Calculated properties

ordered Zn0.75Cd0.25Te (P-43m, #215) was studied in DFT (LDA), where its average volume per atom equals 28.8 Å³ per atom.
OsRuAl4(110) surface (C2/m, #12) (8.8 Å film) was studied in DFT (LDA), where its work function equals 4.51 eV.
LaTiSi2 (Pmc21) was studied in PET-MAD-S 1.6 (machine-learned potential), where its average volume per atom equals 21.3 Å³ per atom.
ordered Sc0.75Al0.25N (Pmmm, #47) was studied in DFT (r2SCAN), where its mass per unit volume equals 4.207 g/cm^3, its average nearest-neighbor distance equals 2.174 angstrom, its unit cell dimension a equals 3.108 angstrom, its length of lattice vector b equals 4.444 angstrom, its lattice parameter c equals 12.45 angstrom and its average distance between Al and its 6 nearest neighbours equals 2.167 angstrom.